At the HSE06 level, a film, in (100) orientation, of HgZnS2 (with a thickness of about 10 Å, orientation given in the ordered crystal's own axes) shows an E_vac − E_CBM of 4.10 eV. According to HSE06, LiSbS (P2_1/m, monoclinic) (remark: doubtful: it includes the strain energy of another functional's geometry) has a ΔHf of -0.80 eV per atom. At the PBEsol level, a Ru4RhNi(11-20) slab (P3m1, trigonal) (d_slab = 4.0 Å) shows a density of states within about 0.2 eV of the Fermi energy of 1.860 states/eV per atom. At the r2SCAN level, a Zr3Co2Cu(110) slab (P4/mmm, tetragonal) (d_slab = 6.7 Å) shows a computed energy band gap of 0.00 eV. At the r2SCAN level, a neutral vacancy on the W sublattice (V_W) (next to 3 Ti and 11 W) in TiW6 (R-3m, rhombohedral) (supercell of 28 atoms) shows a density of states within about 0.4 eV of the Fermi energy of 0.605 states/eV per atom. According to HSE06, a CoPtCuAl5(110) slab (P4mm, tetragonal) (d_slab = 4.0 Å) has a density of states within about 0.2 eV of the Fermi energy of 0.421 states/eV per atom, a near-EF spin polarization of -5.80 % and a highest spin magnetic moment among all atomic sites of 1.805 Bohr magnetons. According to HISS, a RbLi2YCl6(11-20) slab (R-3, rhombohedral) (d_slab = 13.0 Å) (remark: doubtful: it includes the strain energy of another functional's geometry) has a surface formation energy of 0.22 J/m2. According to HSE06, CsAuH3 (I4/mmm, tetragonal) has a ΔHf of -0.21 eV per atom. At the r2SCAN level, the (110) surface of Sn3Te (P4/mmm) (12.3 Å film) shows a ⟨dNN⟩ of 2.947 Å, a z_max − z_min of the slab's atomic positions of 9.614 Å and a minimum interatomic distance of 2.912 Å. At the B1WC level, In5Al3P8 (Cm, monoclinic) shows a computed maximum gap around the Fermi energy of 2.218 eV and a computed occupied-unoccupied gap of 2.218 eV. At the GAM level, a CaB2C2(100) slab (I4/mcm, tetragonal) (d_slab = 5.3 Å) shows an ionization energy of 4.58 eV. According to r2SCAN, Au3GaSn (P2_1/m, monoclinic) has a unit-cell edge length a of 5.517 Å, a lattice constant b of 4.181 Å, a c-axis length of 8.813 Å, a density ρ of 12.78 g/cm^3, a ⟨dNN⟩ of 2.668 Å and a ∠(a, c) of the conventional cell of 94.73 degrees. At the PET-OMAD-S (machine-learned potential) level, Au2Cu13 (P-1, triclinic) (remark: without LO-TO splitting) shows a top zone-centre optical mode of 233 cm-1. According to rVV10, La4As2SbBi (P2/m) (remark: doubtful: the average over energy may be far from the value at the Fermi level itself, and can even change the other way) has a density of states within about 0.4 eV of the Fermi energy of 0.210 states/eV per atom. According to HSE06, Sr4IrRuO8 (Cmmm) (remark: doubtful: it includes the strain energy of another functional's geometry) has a ΔH_mix relative to Sr2RuO4 (I4/mmm) and Sr2IrO4 (I4/mmm) of -66.54 meV/atom. According to TASK, a Pt3Pd(10-10) slab (P6_3/mmc, hexagonal) (d_slab = 9.4 Å) has a computed energy band gap of 0.00 eV.